Calculations on Cr substituting for Mo (site 2 of 2) in Mo2Ru3Co3 (P-6m2) (1 in 6) with PET-OMat-S (machine-learned potential) yield a substitution energy of 0.4 eV. With GGA-PBEsol, we obtain for an Al_In center in tetragonal silver indium sulfide (sublattice concentration 1/8) a substitution energy of -1.2 eV. Calculations on a Ga_Sn center (9-fold site) in Ca3Ni2Sn4 (No. 12) (sublattice concentration 1/16) with r²SCAN+rVV10 yield a substitution energy of 0.0 eV. Calculations on Ga substituting for Ge (site 1 of 3) in Sn2Ge3S2Se3 (Cm) (1 in 9) with r²SCAN (remark: doubtful: it relaxed to a cell whose proportions differ from the given one's by over 8%) yield a substitution energy of -0.4 eV. Calculations on Ag substituting for Au in Li2AuSn2 (Fddd) (1 in 6) with PET-OMat-S (machine-learned potential) yield a substitution energy of 0.7 eV. With HSE, we obtain for a C_Si center in nickel monosilicide (No. 59) (sublattice concentration 1/16) a substitution energy of 4.1 eV. Calculations on a P_S center (site 4 of 4) in MgPb6S7 (No. 2) (sublattice concentration 1/14) with HSE (remark: doubtful: it includes the strain energy of another functional's geometry) yield a substitution energy of 2.3 eV. Calculations on a Se_Te center in ZnSb2Te (No. 160) (sublattice concentration 1/7) with rVV10 yield a substitution energy of -0.4 eV. With HSE, we obtain for a Bi_Se center in TlAuSe (No. 12) (sublattice concentration 1/12) (remark: doubtful: it includes the strain energy of another functional's geometry) a substitution energy of 1.6 eV. Calculations on a Se_O center (5-fold site) in Sr2MgTeO6 (No. 12) (sublattice concentration 1/24) with PBEsol+D3(BJ) (remark: doubtful: it includes the strain energy of another functional's geometry) yield a substitution energy of 5.5 eV. With vdW-DF2, we obtain for a B_C center (site 2 of 3) in Ti4W4C5 (No. 160) (sublattice concentration 1/10) a substitution energy of 0.4 eV. With r²SCAN, we obtain for a Zn_Fe center in Fe2AlGe (No. 225) (sublattice concentration 1/16) (remark: doubtful: the cells may be in different spin or electronic states, so their differences needn't come from the stated change) a substitution energy of 0.2 eV. Calculations on a Sn_In center in TaRu2In (No. 123) (sublattice concentration 1/8) with GGA-PBEsol yield a substitution energy of 0.3 eV. With OFR2, we obtain for P substituting for Sb in La2AsSb (R-3m) (1 in 7) (remark: doubtful: it includes the strain energy of another functional's geometry) a substitution energy of -0.4 eV. With TM, we obtain for a Cl_C center in rhombohedral nickel carbide (sublattice concentration 1/8) (remark: doubtful: it includes the strain energy of another functional's geometry) a substitution energy of 2.8 eV. With GGA-PBEsol, we obtain for Ta substituting for Ge in chalcopyrite CdGeP2 (I-42d) (1 in 8) a substitution energy of 0.7 eV. Calculations on a Ga_Co center in CoAlSi (No. 216) (sublattice concentration 1/8) with GGA-PBEsol yield a substitution energy of 1.0 eV. Calculations on a N_Se center (site 3 of 5) in ordered Hf0.6Ti0.4Se2 (No. 164) (sublattice concentration 1/30) with r²SCAN+D3(BJ) (remark: doubtful) yield a substitution energy of 0.8 eV. With r²SCAN, we obtain for a Ge_Si center (site 2 of 2) in LuSi2NbO8 (No. 82) (sublattice concentration 1/8) a substitution energy of 3.5 eV. With r²SCAN-L, we obtain for Hf substituting for Y in La5Y3Sb8 (R-3m) (1 in 6) (remark: doubtful: it includes the strain energy of another functional's geometry) a substitution energy of 1.8 eV. Calculations on a P_As center (site 5 of 7) in InGa6As7 (No. 8) (sublattice concentration 1/21) with HSE (remark: doubtful: it includes the strain energy of another functional's geometry) yield a substitution energy of 0.0 eV. Calculations on Rb substituting for K in KGeTe3 (P-1) (1 in 6) with GGA-PBEsol yield a substitution energy of -0.1 eV. With r²SCAN+rVV10, we obtain for a Se_O center (site 3 of 3) in zirconium molybdate (No. 12) (sublattice concentration 1/48) (remark: doubtful: the cells may differ in a second way, such as a distortion that only some of them made, so their differences needn't come from the stated change) a substitution energy of 3.8 eV. Calculations on an In_Mg center (14-fold site) in Mg5PdAl (No. 123) (sublattice concentration 1/20) with GGA-PBEsol yield a substitution energy of 0.0 eV.